Computed values

Crystal & Space group & Case & Functional & Remark & Result \\
\hline
6L WSe$_{2}$ with AbA/CaC/BcB/CaC/AbA/BcB stacking & - & sites lettered from the bottom, anions in capitals & LDA & not checked against measurements & spacing between the facing atomic planes of layers 1 and 2 (from the bottom) 3.077 Å; spacing between the facing atomic planes of layers 2 and 3 (from the bottom) 3.086 Å; spacing between the facing atomic planes of layers 3 and 4 (from the bottom) 3.088 Å; spacing between the facing atomic planes of layers 4 and 5 (from the bottom) 3.085 Å; spacing between the facing atomic planes of layers 5 and 6 (from the bottom) 3.077 Å \\
Ge & - & point defect $\mathrm{Au_{Ge}}$, at the measured lattice, charge -2, spin 1/2, about Cs symmetry, nucleus: Au with 4 Ge at 2.42 to 2.45 Å, part of the defect, 2.45 Å from the atom with the most spin & PBEsol on HSE06 geometries & transition-metal guests' couplings missed their lab check; not a gapped ground state in this method; sensitive to the k-mesh; rough, as it's sensitive to the k-mesh; the orbital term is left out, and may be large & isotropic ¹⁹⁷Au hyperfine coupling a -0.42 MHz; axial ¹⁹⁷Au hyperfine coupling b (A∥ = a + 2b) 8.65 MHz \\
a-GaZnO (Ga:Zn = 1:1) & - & O atom (bonded to 3 Ga at 1.88 to 1.97 Å), defect-free, quenched sample 8 & r2SCAN with semicore states & such values missed their lab check; a learned potential made the glass & quadrupole coupling C_Q of ¹⁷O 6.37 MHz \\
GaAlSb2 & P-4m2 & Ti on Ga's site, an ordered alloy & r2SCAN+rVV10 with HSE06 band edges & this method missed its lab check on levels & zero phonon line (electron capture at charge +1) 0.80 eV; relaxation energy (electron capture at charge +1) 0.06 eV; emission width at 300 K (electron capture at charge +1) 0.13 eV \\
rhombohedral LaAlO3 & R-3c & Ti on La's site & DD-RSH-CAM & this method missed its lab check & highest stable charge 1 e; lowest stable charge -1 e \\
monolayer WSe$_{2}$ capped with amorphous HfO$_{2}$ & - & Hf atom (bonded to 7 O at 2.05 to 2.54 Å and 1 F at 2.08 Å; bonded to the added F; 3.0 Å into the amorphous HfO2 from the interface) at an O dangling bond (backed by two Hf) with F in place of the O (charge 0; 1.4 Å into the amorphous HfO2 from the interface) in a stack & HSE06 ΔSCF on HSE06+D3(BJ) geometries & atoms' shifts narrowly missed their lab check; one small model of the interface; the frozen core made Hf's shifts 21% too large in test molecules & core-level Hf 4f binding-energy shift (relative to the same atom without the defect) 0.25 eV \\
t-Hf$_{0.5}$Zr$_{0.5}$O$_{2}$ (101) slab in vacuum (P42/nmc, 6 cation layers) & - & indexed on a 3.6 × 3.6 × 5.2 Å cell, Hf and Zr in alternate planes, with 2 H2O taken up on each face, doped with 1 Ti for Hf per 45 Å² cell, dopants in the outermost cation layer at the face with the higher vacuum level before doping & PBEsol on r2SCAN+rVV10 geometries & not checked against measurements & solution energy (taking up rutile TiO2 and giving off monoclinic HfO2) -0.048 eV per Ti \\
polar o-Hf$_{0.5}$Zr$_{0.5}$O$_{2}$ with 12.5% of the cations replaced by Eu and 3.12% of the O sites left vacant as compensation & - & stress-free, one quasi-random Hf14Zr14Eu4O62 cell, single domain, axis 1 the long one and 3 along the polarization as counted from fluorite & r²SCAN & not checked against measurements & piezoelectric constant d33 -0.9 pm/V; piezoelectric constant d31 0.7 pm/V; piezoelectric constant d32 -3.0 pm/V; piezoelectric constant d15 2.7 pm/V; piezoelectric constant d24 9.5 pm/V; piezoelectric constant d33,f of a clamped film (along c) -1.73 pm/V \\
SiH(SiH$_{3}$)$_{2}$-H + HOCl reaction (aqueous Si-H oxidation, cluster model of Si) & - & 3 further explicit waters, etchant at 1 mol/L, one-step oxidation & r2SCAN-D4/SMD//B3LYP-D4 & this method missed its lab check & Gibbs energy of the transition state relative to the separated reactants (Si-O forms, H-O forms, Si-H breaks, O-Cl breaks and H transfer, 25 °C) 81.0 kJ/mol \\
intact Si–N bond near the interface between Si$_{3}$N$_{4}$ and Si(001) & - & 1.8 Å into the amorphous Si3N4 from interface 1, total charge 0, reaction: among the atoms of Si-N + H2O, a step that breaks Si-N and O-H and forms Si-O and N-H & r2SCAN+rVV10 & one path at one site in one model; a more direct path may be much lower; not checked against measurements & forward barrier 1.29 eV; reverse barrier 1.46 eV \\
Hf(HBr)NBr2 adsorbed on Hf/N-terminated HfN(100) & - & - & rev-vdW-DF2 & this method missed its lab check & formation energy (against Hf(s), HBr(g), NH3(g) and H2(g)) -6.07 eV \\
β-PbF2(111) & - & ligand transfer F* + HCl → Cl* + HF, which hands Cl to a top Pb atom (originally bonded to 7 F), 1.35 nm² cell & r2SCAN+rVV10 & this method missed its lab check on barriers; a higher saddle may lie on the way; no saddle was found; other bonds change too & overall barrier (largest rise from any state to a later one, desorption included) 0.72 eV \\